## NiAs-type MgS (P63/mmc)
LDA results
calculated Eg (direct): 3.642 eV

## Al1 Au1 Zr1 (F-43m)
PBEsol results
incompressibility: 128 GPa

## Hf1 N1 Nb1 (Pmn21)
r2SCAN results
bulk resistivity at room temperature: 34.7 micro-ohm cm

## Ba2CaPb3S6 (C2/m)
r2SCAN results
mean Ca–neighbor distance (6 nearest neighbors): 2.922 Å
mean Ba–neighbor distance (6 nearest neighbors): 3.126 Å

## ordered Ba0.25Sr0.5Ca0.25Se0.75S0.25 (Pm)
PBEsol results
polycrystalline longitudinal elastic wave velocity vl: 4.397 km/s
transverse elastic wave velocity in the polycrystal: 2.555 km/s
Debye characteristic temperature from elastic data: 273.8 K

## Ga3 Mg2 Ru1 (R-3m), under biaxial strain of -3% in the (0001) plane
LDA results
calculated E_gap: 0.00 eV

## ordered CuInSe0.5S0.5Te (C2)
MACE-MPA-0+D3(BJ) (machine-learned potential) results
incompressibility: 54 GPa

## ordered Ga0.75Al0.25P (Cm)
GFN1-xTB (tight binding) results
lowest zone-center optical phonon frequency (negative if imaginary): 54.62 cm⁻¹

## S1 Sc1 (P-6m2)
optB88-vdW results
electronic DOS in a window of about ±0.2 eV centered on the Fermi energy: 1.405 states/eV per atom
⟨vF⟩: 2.095 10⁵ m/s

## O1 S1 Sc1 (Cmce)
HSE06 results
calculated E_gap: 1.59 eV

## Mg4 Nb1 O5 (I4/m)
PET-OMat-S (machine-learned potential) results
lowest zone-center optical phonon frequency (negative if imaginary): 169.0 cm⁻¹

## Mo1 Pd2 (I4/mmm)
r2SCAN results
average volume per atom: 15.1 Å³/atom